Compound	Space group	Case	Method	Remark	Result
WCrCoIr	Pmmm, No. 47	-	r2SCAN meta-GGA	-	main component Vzz of the EFG tensor at Co 0.91 ×10²¹ V/m²; EFG asymmetry parameter η at the Co site 0.65; unsigned quadrupole coupling constant (QCC) of Co 9.29 MHz; main component Vzz of the EFG tensor at Ir -5.52 ×10²¹ V/m²; EFG asymmetry parameter η at the Ir site 0.77
Y2Ir2Si	C2/c, No. 15	193Ir Mössbauer spectrum	r2SCAN meta-GGA	-	electric quadrupole splitting at the iridium nucleus 6.17 mm/s; main component Vzz of the EFG tensor at Ir 35.1 ×10²¹ V/m²; EFG asymmetry parameter η at the Ir site 0.94
NiAuZn6	C2/m, No. 12	197Au Mössbauer spectrum	r2SCAN meta-GGA	-	electric quadrupole splitting at the gold nucleus 0.92 mm/s; main component Vzz of the EFG tensor at Au 7.78 ×10²¹ V/m²; EFG asymmetry parameter η at the Au site 0.86
FeCo3	P2/m	-	r2SCAN+SOC	-	magnetic anisotropy constant K 0.13 MJ/m³; magnetic anisotropy energy (MAE) 0.0088 meV per magnetic atom; anisotropy field 0.14 T; BH_max limit 236 kJ/m³
HfZr2Se6	P-3m1, No. 164	electrons	r2SCAN+SOC	The undoped crystal's own electrons and holes change the coefficient by 10 μV/K or more up to 10¹⁹ per cm³ at 600 K and up to 10¹⁹ at 900 K, and the second set's often at heavier doping and lower temperature too. Those values hang on the gap, and on giving electrons and holes the same relaxation time. r2SCAN usually makes a gap too narrow. HSE06 gives these bands a gap of 0.82 eV	(S²σ/τ)_max at room temperature 16 ×10¹⁰ W/(m K² s); (S²σ/τ)_max at T = 600 K 48 ×10¹⁰ W/(m K² s); (S²σ/τ)_max at T = 900 K 85 ×10¹⁰ W/(m K² s)
GaAl2N3	Cc	Fe on Ga's site, in the growth that favours it most	r2SCAN with HSE06 band edges	-	E_f(q = +3, EF = E_VBM) 0.15 eV; E_f(q = +2, EF = E_VBM) 0.11 eV; E_f(q = +1, EF = E_VBM) 0.48 eV
Cs2GeSe4	C2/m, No. 12	-	r2SCAN+SOC	-	electrical conductivity per relaxation time σ/τ of the undoped material at 900 K 3.8e-05 ×10¹⁸ per Ω m s
Ti3GaC2	P63/mmc	-	r2SCAN+SOC	The undoped crystal's own electrons and holes change the coefficient by 10 μV/K or more up to 10²¹ per cm³ at 300 K, up to 10²¹ at 600 K and up to 10²¹ at 900 K, and the second set's often at heavier doping and lower temperature too. Those values hang on the overlap, and on giving electrons and holes the same relaxation time. r2SCAN can close a real gap. HSE06 gives these bands no gap	Seebeck tensor component Scc at room temperature without doping 11 μV/K; Seebeck tensor component Scc at 600 K without doping 8 μV/K; Seebeck tensor component Scc at 900 K without doping 0 μV/K
Ca5Si2Bi2	Cmce	-	r2SCAN+rVV10	-	density of states at the Fermi level with spin-orbit coupling 0.63 per eV per atom
B-tantalum(V) oxide	C2/c, No. 15	point defect Re_Ta, in the growth environment that most promotes this defect	r2SCAN with HSE06 band edges	-	defect formation energy at mid-gap 0.15 eV
Ca2CoRuO6	P-1, No. 2	-	r2SCAN+U	-	me* along [101] 0.53 mₑ; electron effective mass me* at 4° to [10−1] 4.6 mₑ; conduction-band effective mass 4° off the ac-plane normal 22 mₑ
FePt5Ga2	Cmmm, No. 65	-	r2SCAN+SOC	-	magnetic anisotropy constant K 1.10 MJ/m³; magnetic anisotropy energy (MAE) 0.81 meV per magnetic atom
AuBe	P213, No. 198	-	r2SCAN meta-GGA	-	main component Vzz of the EFG tensor at Au -4.78 ×10²¹ V/m²; EFG asymmetry parameter η at the Au site 0.00; unsigned quadrupole coupling constant (QCC) of Au 63.2 MHz; highest pure quadrupole resonance frequency of gold 31.6 MHz
CoNi5	P-6m2, No. 187	-	r2SCAN+SOC	-	magnetic anisotropy constant K -0.078 MJ/m³; magnetic anisotropy energy (MAE) -0.0052 meV per magnetic atom
Zr2N2Se	P63/mmc, No. 194	-	HSE06+SOC	-	intrinsic Seebeck coefficient at 600 K with DOS scattering -362 μV/K; intrinsic Seebeck coefficient at 900 K with DOS scattering -330 μV/K
Ni2PdPt	Cmmm, No. 65	-	r2SCAN meta-GGA	-	main component Vzz of the EFG tensor at Pd 0.92 ×10²¹ V/m²